Simulation summary

La₂Ir₄GeP₃ (P-4m2) / r2SCAN / interband contribution to ε_2 at 0.5 eV: 39 / interband contribution to ε_2 at 0.75 eV: 22 / interband contribution to ε_2 at 1 eV: 18 / interband contribution to ε_2 at 1.25 eV: 24 / interband contribution to ε_2 at 1.5 eV: 21 / interband contribution to ε_2 at 2 eV: 14
Ni₃Pd₂Pt (P-1) / r2SCAN / N(E_F) with SOC: 0.95 per eV per atom
Y₂Mg₃Zn₃ (R3m) / r2SCAN / reflectance at 450 nm: 57 % / reflectance at 550 nm: 52 % / reflectance at 633 nm: 45 % / reflectance at 650 nm: 46 %
Cs₂SiO₂(OH)₂ (P-1) / r²SCAN shifted to the HSE06 gap / refractive index n (λ → ∞): 1.60 / high-frequency dielectric constant: 2.56 / refractive index at 589 nm: 1.62 / long-wavelength refractive-index anisotropy: 0.032 / double refraction for 589 nm light: 0.033 / ν_d: 60
Sr₇Mn₄O₁₃ (P2₁/c) / HSE06 / maximum absolute site-projected moment within Mn spheres: 3.11 Bohr magnetons
In2AlAs3 (I-4m2) / r²SCAN+rVV10 / bandgap pressure coefficient α_P: 93.2 meV/GPa / calculated band gap volume deformation potential: -6.12 eV / calculated volume deformation potential of the minimum direct band gap: -6.12 eV / bulk modulus under hydrostatic loading: 65.7 GPa
TlSr2ScO5 (Ima2) / r2SCAN / main component V_zz of the EFG tensor at Tl: -31.8 ×10²¹ V/m² / EFG asymmetry parameter η at the Tl site: 0.21 / main component V_zz of the EFG tensor at Sr: -3.84 ×10²¹ V/m² / EFG asymmetry parameter η at the Sr site: 0.97 / modulus of the strontium nuclear quadrupole coupling e²Qq/h: 28.3 MHz / highest nuclear quadrupole resonance frequency of strontium: 4.34 MHz
NaTlCo₂Cl₈ (P-1) / r²SCAN+U+rVV10 / absolute local spin moment on Co including SOC: 2.84 Bohr magnetons / absolute local spin moment on Cl including SOC: 0.17 Bohr magnetons